First-principles data

Calculations on the initial uptake of tetrakis(tert-butoxo)hafnium with no inhibitor on bare Cu(111) versus 4H-SiC(0001), with one OH on each top Si atom (precursor at 10 Pa) with transition-state theory on optB88-vdW//r2SCAN+rVV10 (no better than guessing on published processes) (remark: r2SCAN+rVV10 missed its lab check on sticking probabilities; first steps on ideal surfaces, not a film's selectivity; this approach missed its lab check on selectivity) yield a log10(rate on Cu(111) / rate on hydroxylated SiC) at 150 °C of 3.3.